compound & case & theory & remark & mean Bader charge of surface H₂O species with no bonded cation neighbors [e] \\
\hline
6-cation-layer rutile (P42/mnm) GeO₂(100) slab in vacuum & double-sided adsorption, 5 H₂O per side per (2×2) cell of 51 Å² & r²SCAN+rVV10 & not checked against measurements & 0.01 \\